Simulation summary

When the (311) face of atokite (Pd3Sn) (3.6 Å thin film) is calculated with PBEsol, the avg. NN distance rNN is 2.680 Å, the slab thickness d between the centres of the outermost atoms is 2.409 Å and the shortest interatomic distance is 2.652 Å.
When a BaAl2Si2(101) slab (I4/mmm) (12.0 Å thin film) is calculated with PBEsol, the avg. NN distance rNN is 2.682 Å, the slab thickness d between the centres of the outermost atoms is 10.77 Å and the shortest interatomic distance is 2.443 Å.